Calculated properties

crystal; space group; system; method; remark; transverse speed of sound in a polycrystal [km/s]; elastic Debye temperature [K]
K2AgAuSe2; C2/m, no. 12; on the lattice of K2AgAuS2; GGA-PBEsol; -; 1.327; 149.2
In2BP2As; Cm; -; r²SCAN; -; 3.001; 360.0
ZrPt2In; P4_2/mmc, no. 131; -; PET-OMAD-S (machine-learned potential); -; 1.486; 191.1
TaV3Cu2; C2/m; -; PET-OMAD-S (machine-learned potential); -; 2.307; 327.1
Ag2HgSiSTe3; Cm; -; r²SCAN; -; 1.423; 154.0
Ag2CdSnSTe3; Cm, no. 8; Cm order with 50% unlike pairs; GGA-PBEsol; -; 1.521; 163.7
Mg2AgAlS4; Aem2, no. 39; -; PET-MAD-S 1.6 (machine-learned potential); -; 2.586; 309.0
Gd4BiSbO4; P4/mmm, no. 123; -; GGA-PBEsol; -; 2.059; 252.2
BeFe2Si; P4/mmm; -; vdW-DF2; -; 4.076; 623.0
Gd4SnPTe2; Imma, no. 74; C2/m order with 62% unlike pairs; PET-OMat-S (machine-learned potential); -; 2.018; 217.3
MgSc2Se2S2; C2, no. 5; -; GGA-PBEsol; -; 1.590; 178.1
WMoIrRh; Pmmm; -; r²SCAN; -; 3.331; 450.5
VCu3; P6_3/mmc, no. 194; -; r²SCAN; not the ground state; 2.478; 357.7
Ag2AuCu5; Imma; -; EAM (force field); -; 1.467; 204.5
CdSb2; P-3m1; -; r²SCAN; -; 1.680; 183.5
TlHF2; P6_3/mmc, no. 194; -; r²SCAN; doubtful: two programs disagree under PBEsol; 0.546; 69.17
Ag3Mn3VSe8; R-3m, no. 166; -; GGA-PBEsol; -; 1.694; 210.2
ordered AlP0.2As0.4Sb0.4; I-4m2, no. 119; -; GGA-PBEsol; -; 3.065; 348.4
Cs2AuAs; Cmcm, no. 63; -; r²SCAN; -; 0.982; 98.61
CsLiCdSe2; Cm, no. 8; -; PET-MAD-S 1.6 (machine-learned potential); -; 1.683; 181.0
Hf2Ni4ZnGa; P-31m; -; PET-OMat-S (machine-learned potential); -; 2.406; 330.4
Ti3B2O; C2/c, no. 15; -; SevenNet-0 (machine-learned potential); -; 4.880; 728.5
ordered Sr0.5Ca0.5PtO3; C2/m, no. 12; -; GGA-PBEsol; -; 2.896; 423.4
TaPd2; Immm; -; optB88-vdW; -; 2.351; 312.5
Rb2ZnGeSe4; P4/nbm, no. 125; -; PET-OMAD-S (machine-learned potential); -; 1.809; 198.2
ordered Mg0.2Hg0.8Se0.4Te0.6; I-4m2, no. 119; -; GGA-PBEsol; -; 1.349; 142.4
Ca3ZnO; Pm-3m, no. 221; -; HSE; doubtful; 3.542; 411.1
Ba4SbTe2I; P2, no. 3; -; PET-OMat-S (machine-learned potential); -; 1.701; 157.6
Rb2LaLuTe4; P2/m, no. 10; -; GGA-PBEsol; -; 1.724; 170.8
Sr2LuNbO6; C2/m, no. 12; -; r²SCAN; -; 3.435; 474.7
Cu2ZnZrSe4; Aem2, no. 39; -; PET-OMat-S (machine-learned potential); -; 1.522; 178.3
ordered Al0.8Ga0.2Sb; I-4, no. 82; -; GGA-PBEsol; -; 2.555; 274.9